2H-Se2W (P63/mmc), +3% biaxial strain parallel to (0001), zero out-of-plane strain | PBE+D3(BJ) | lowest ω_opt(Γ) (< 0 if imaginary) 22.69 cm-1
AlFe4GaO8 (F-43m) | DFT (PBEsol) | highest spin moment of any atom 3.822 Bohr magnetons
ZnCl2, sheet | WC | electron band mass 0.63 m₀
PbSrTi2O6 (P-6m2) | SevenNet-l3i5 (machine-learned potential) | ΔH_f -2.47 eV/atom
N3Nb2Ti (Immm), -2% [001] uniaxial strain | DFT (PBE) | unit-cell edge length a 3.101 Å | unit-cell parameter b 4.371 Å | unit cell dimension c 9.147 Å | density 7.384 g/cm³ | average distance from each atom to its closest neighbor 2.150 Å | minimum distance from Nb to its nearest neighbors 2.190 Å
Hf2NbSc (Pmm2), (001) in-plane biaxial strain of -1.5% | DFT (PBE) | distance from Hf to its farthest first-shell neighbor 3.316 Å | strain along the (001) plane normal 1.501 %
C8GeSi7 (R3m) | PET-OMat-S (machine-learned potential) | elastic constant C44 153.5 GPa
AgMo3 (P2/m) | PET-OMAD-S (machine-learned potential) | Voigt–Reuss–Hill shear modulus 66.64 GPa | Young's modulus E in the Hill approximation 181.6 GPa | VRH Poisson's ratio 0.362 | longitudinal wave velocity of the polycrystalline aggregate 5.410 km s⁻¹ | polycrystalline shear wave velocity 2.513 km s⁻¹ | θ_D^el 337.4 K
Co2PdPtNi2 (P3m1), -0.8% uniaxial strain along [0001] | SevenNet-0 (machine-learned potential) | strain energy 0.771 meV atom⁻¹ | axial stress under uniaxial loading (tensile positive) -2.409 GPa
SnPtTe4, sheet | rSCAN | work function Φ 4.90 eV
STe3Zn4 (P-43m) | DFT (PBEsol) (remark: doubtful) | static relative permittivity 11.4
Bi2Mg2Sr (P-3m1) | SevenNet-l3i5 (machine-learned potential) | ΔH_f -0.56 eV/atom
CdO, two-dimensional crystal | DFT (PBE) | work function Φ 4.29 eV
F7LiMn3 (C2/c) | PBE+U | atomic volume 13.4 Å³/atom
As2Ba2LiNa (P-62m) | PET-OMat-S (machine-learned potential) | elastic constant C44 24.11 GPa
GeHfO8Zr2 (I-42m) | DFT (PBEsol) | atomic volume 10.8 Å³/atom